Computed values

Crystal & Space group & Case & Theory & Wavenumber of the lowest-lying optical phonon at the Brillouin zone centre (negative if imaginary) [cm⁻¹] \\
\hline
NbTa5 & P4/mmm & - & PBEsol & 57.61 \\
AlCu2Ni2 & I4/mmm & (001) plane strained biaxially by +1% & EAM (force field) & 131.5 \\
Ra2CdSeO6 & Fm-3m & - & r2SCAN & 99.91 \\
CdO & Fm-3m & -2.25% biaxial strain in the (110) plane, other dimensions held & PET-OMAD-S (machine-learned potential) & 284.2 \\
InPt2Mg & Cmcm & - & SevenNet-0 (machine-learned potential) & 46.64 \\
CaClI & C2/m & at a pressure of 2 GPa & rVV10 & 40.95 \\
AgRbS & P63/mmc & - & PBEsol & 49.31 \\
Fe2CrI6 & C2/m & - & rVV10 & -36.03 \\
Mo3Ir & Pm-3n & - & MACE-MPA-0 (machine-learned potential) & -26.76 \\
In4RbI5 & I4/m & (001) plane strained biaxially by +2.25% & HSE06 & 18.87 \\
VCo3S4 & P-43m & - & HSE06 & -85.79 \\
Pb5MgSSe5 & P2/m & - & PBEsol & 35.48 \\